Simulation summary

- reaction PhEt* + O* → cyclo[C(CHCH3)CHCHCHCHCH]* + OH* on Ru(0001), PhEt: ethylbenzene: r2SCAN+rVV10//rev-vdW-DF2 (remark: not checked against measurements) reaction energy for separately adsorbed reactants and products 0.09 eV
- breakdown of CHCCC already adsorbed on molybdenum (110) into CHC* and C2*: rev-vdW-DF2 (remark: not checked against measurements) reaction energy for separately adsorbed reactants and products -0.93 eV